DFT results

- Co3PtAl4 in P4/mmm: r2SCAN meta-GGA ρλ product along the least favorable axis 23.3 ×10⁻¹⁶ Ω m², degree of transport spin polarisation 0.0 %